According to DFT-PBEsol, the (010) surface of Sc2RuGeSi (C2/m) (8.1 Å thick layer) has a computed band gap of 0.0 eV.
At the DFT (r2SCAN) level, the (110) surface of TiPtO4 (I41md) (13.8 Å thick layer) shows a mean distance to the nearest neighbour of 1.900 Å, a distance between the film's outermost nuclei of 13.36 Å and a shortest distance between two atoms of 1.792 Å.